Crystal; Space group; Case; Theory; Surface energy [J/m²]
PbSc2Te4; Pnma; (102) surface; DFT-r2SCAN; 0.4